Computed values

Task: estimate the LDA on r²SCAN+rVV10 geometries result for a substrate-free ZrO$_2$ film 12 cation layers thick, cut parallel to the (100) plane of the tetragonal P42/nmc crystal (indices defined for lattice constants 3.6, 3.6, 5.2 Å, nothing adsorbed) (remark: not checked against measurements).
Answer: surface formation energy (mean of both faces) 1.53 J m-2, E − E(bulk monoclinic P21/c) 352.8 meV per cation, ΔE$_{bulk}$ of the parent phase relative to the m-phase (P21/c) 54.7 meV per cation and abs(E$_{vac}$(top face) − E$_{vac}$(bottom face)) 0.01 eV

Task: estimate the one-shot HSE06 on r²SCAN+rVV10 orbitals and geometries result for an unsupported 8-cation-layer (101) slab cleaved from ferroelectric o-HfO$_2$ (Pca21) (polarization along c, per 36 Å² cell: 1 H$_2$O on each side, 1 H⁺ removed from the positive side and added to the negative side) (remark: not checked against measurements).
Answer: surface formation energy (mean of both faces, relative to the crystal and free H2O at 0 K) 0.88 J m-2, total energy referenced to the bulk monoclinic (P21/c) crystal and isolated H$_2$O molecules at T = 0 K 322.3 meV per cation, ΔE$_{bulk}$ of the parent phase relative to the m-phase (P21/c) 71.9 meV per cation and cumulative H$_2$O adsorption energy per cell on the initially bare film (negative if energetically favoured) -4.767 eV

Task: estimate the one-shot HSE06 on r²SCAN+rVV10 orbitals and geometries result for a free-standing (010) film of 8 cation layers cut from polar orthorhombic (Pca21) Hf0.5Zr0.5O2 (polar axis c, Hf and Zr in alternate planes, bare) (remark: not checked against measurements).
Answer: surface formation energy (mean of both faces) 1.83 J m-2, E − E(bulk monoclinic P21/c) 446.0 meV per cation and ΔE$_{bulk}$ of the parent phase relative to the m-phase (P21/c) 66.1 meV per cation